Computed values

Calculations on Ca1 Hg3 La2 (#123) with PET-OMAD-S (machine-learned potential) yield a volume of 27.4 Å³/atom.
Calculations on In1 Mn1 V1 (#107) with MACE-MPA-0 (machine-learned potential) yield an elastic constant C44 of 63.79 GPa, a Poisson's ratio (Hill average) of 0.288, a longitudinal speed of sound in a polycrystal of 4.685 km/s, a transverse speed of sound in a polycrystal of 2.556 km/s and an elastic Debye temperature of 342.4 K.
With rSCAN, we obtain for ordered AlP$_{0.5}$As$_{0.25}$Sb$_{0.25}$ (#38) (-0.75% (001) biaxial strain) an energy relative to the unstrained cell of 1.017 meV/atom and a mean in-plane stress, positive in tension of -0.922 GPa.
With r²SCAN+rVV10, we obtain for Bi1 Mg2 Sb1 Sr1 (#63) (remark: doubtful) a hole mass (harmonic mean over directions) of 0.304 m_e.
With r²SCAN+rVV10, we obtain for Mn1 Te4 Ti1 (#164) ([11$\bar{2}$0]–[0001] shear strain: +2.25%) a lowest optical phonon at the zone centre (negative if imaginary) of 19.16 cm⁻¹.
With LDA+SOC, we obtain for C1 Ge1 Sn2 (#186) (-3.6% (10$\bar{1}$0) biaxial strain, out-of-plane dimension fixed) a theoretical band gap of 0.00 eV.
With PET-MAD-S 1.6 (machine-learned potential), we obtain for Al1 P1 S1 Zn1 (#160) (+2% (10$\bar{1}$0) biaxial strain) an energy relative to the unstrained cell of 7.719 meV/atom and a mean in-plane stress, positive in tension of 2.960 GPa.
With rev-vdW-DF2, we obtain for 1T-NbTe2 (P-3m1) a density of states within about 0.2 eV of the Fermi level of 0.694 states/eV per atom and a mean Fermi velocity of 4.175 10⁵ m/s.